Computed values

Formula  Space group  Theory  Pressure coefficient dω/dp of the highest optical phonon [cm-1/GPa]  Mode Grüneisen parameter of the highest-frequency phonon  Minimum mode Grüneisen parameter γ_min (ω ≥ 50 cm-1)  B0 [GPa]
LiSe2Zr  No. 164  r²SCAN  11.9  2.05  0.83  55
fischesserite (Ag3AuSe2)  -  r²SCAN  0.0  0.01  -0.04  57